Simulation summary

Task: estimate the DFT (r2SCAN) result for Mo₄La₃O₁₆F [P1̄].
Answer: total magnetic moment per atom 0.0 Bohr magnetons per atom

Q: What does r²SCAN+rVV10 give for Rb4SeS [P4/mmm]?
A: The total magnetic moment per atom is 0.0 Bohr magnetons per atom.